Simulation summary

CuNi3Sn2Bi (space group Cm, monoclinic), +1% [001] uniaxial strain by PBEsol → maximum first-shell Bi–neighbour separation r_max 2.835 Å, average strain perpendicular to the loading direction -0.426 %
Ba4Zn2AsPBi2 (space group Cm, monoclinic), (001) biaxial strain, ε = +3% by PBE → maximum first-shell Bi–neighbour separation r_max 2.958 Å, perpendicular strain ε⊥ along the (001) normal -1.856 %
Sb4Bi3Br3 (space group C2/m, monoclinic), at a pressure of 2 GPa by PBE → maximum first-shell Bi–neighbour separation r_max 3.173 Å, relative change in volume ΔV/V0 -9.811 %
Bi4PO4I (space group C2/m, monoclinic), (010) biaxial strain, ε = -2% by PBEsol → maximum first-shell Bi–neighbour separation r_max 2.403 Å, perpendicular strain ε⊥ along the (010) normal 1.383 %
ZnBi (space group Pbca), +1.6% biaxial strain in the (001) plane by PBEsol → maximum first-shell Bi–neighbour separation r_max 3.023 Å, perpendicular strain ε⊥ along the (001) normal -1.490 %
Ni3In2Bi2 (space group C2/m, monoclinic), (100) biaxial strain, ε = +3% by r2SCAN → maximum first-shell Bi–neighbour separation r_max 3.082 Å, perpendicular strain ε⊥ along the (100) normal -3.201 %
Pb2BiTaO6 (space group Pmm2, orthorhombic) by rev-vdW-DF2 → maximum first-shell Bi–neighbour separation r_max 2.361 Å
Li3Al2Bi2 (space group C2/m, monoclinic), (100) biaxial strain, ε = -1.6% by PBEsol → maximum first-shell Bi–neighbour separation r_max 2.964 Å, perpendicular strain ε⊥ along the (100) normal 1.393 %